[CCSD(T)//ωB97X-D3(BJ)] F⁻ + SiH2F⁺ ion-pair channel of gas-phase SiH2F2 under electron impact (remark: not checked against measurements): thermochemical threshold Eth(0 K) = 11.56 eV
[r2SCAN-D4//ωB97X-D3(BJ)] gas-phase dissociative ionization e⁻ + RhCp(CO)2 → Rh(CO)2⁺ + Cp + 2 e⁻ (remark: not checked against measurements; a ground state's spin is unsure): thermochemical threshold Eth(0 K) = 11.73 eV
[B2GP-PLYP-D3(BJ)//ωB97X-D3(BJ)] gas-phase ion-pair formation e⁻ + SiCpF3 → SiF3⁻ + Cp⁺ + e⁻ (remark: not checked against measurements): thermochemical threshold Eth(0 K) = 9.36 eV
[B2GP-PLYP-D3(BJ)//ωB97X-D3(BJ)] gas-phase ion-pair formation e⁻ + Rh(acac)(cod) → Rh(cod)⁺ + acac⁻ + e⁻, acac: acetylacetonato, cod: 1,5-cyclooctadiene (remark: not checked against measurements): thermochemical threshold Eth(0 K) = 7.65 eV
[B2GP-PLYP-D3(BJ)//ωB97X-D3(BJ)] gas-phase dissociative attachment (e + NbO(NH2)2 → NH2 + NbO(NH2)⁻) (remark: not checked against measurements; a ground state's spin is unsure): thermochemical threshold Eth(0 K) = 3.66 eV
[r2SCAN-D4//ωB97X-D3(BJ)] gas-phase electron–SiH2ClBr collision process yielding the SiH2Br⁺ fragment ion, a neutral Cl atom and 2 free electrons (remark: not checked against measurements): thermochemical threshold Eth(0 K) = 12.50 eV
[r2SCAN-D4//ωB97X-D3(BJ)] ionizing electron collision that splits a free SH molecule to give H + S⁺ + 2e (remark: not checked against measurements): thermochemical threshold Eth(0 K) = 14.05 eV
[PBE0-D3(BJ)//ωB97X-D3(BJ)] gas-phase dissociative ionization e⁻ + WO2(NEtMe)2 → WO(NEtMe)2⁺ + O + 2 e⁻ (remark: not checked against measurements): thermochemical threshold Eth(0 K) = 13.25 eV